Simulation summary

| Crystal | Symmetry | System | Theory | Result | expt. |
|---|---|---|---|---|---|
| NbLi | Pm-3m | - | SCAN | calculated bandgap 0.00 eV | - |
| orthorhombic tridymite (silicon dioxide) | C222_1 | - | HSE06 hybrid DFT | calculated bandgap 7.31 eV | SiO2 (amorphous, fused silica): band gap = 8.9 eV |
| orthorhombic In2Ga3N2As3 | Imm2 | ε = +1% along [100], all other strain components zero | DFT (PBE) | ΔE vs. the undeformed cell 0.837 meV per atom; σ_uniaxial (tensile > 0) 1.338 GPa | - |
| trigonal ordered Ga0.5Al0.5As0.5Sb0.5 | P3m1 | under 1 GPa | DFT (PBE) | atomic volume 26.4 Å³ per atom | - |
| orthorhombic NbW2MoS8 | Pmm2 | - | GFN1-xTB (tight binding) | atomic volume 17.0 Å³ per atom | - |
| Sr2TiNbO6 | Fm-3m | +1.5% uniaxial strain along [110] | PET-MAD-S 1.6 (machine-learned potential) | ΔE vs. the undeformed cell 2.144 meV per atom; σ_uniaxial (tensile > 0) 3.594 GPa | - |
| tetragonal ordered KTa0.5Nb0.5O3 | P4mm | -1.6% (001) biaxial strain | HSE06@PBE | calculated Eg^dir 4.415 eV | - |
| beta-cobalt | - | - | AM05 | net magnetic moment μ 1.60 μB per atom | saturation moment per atom = 1.7 μB (fcc, bulk phase value) |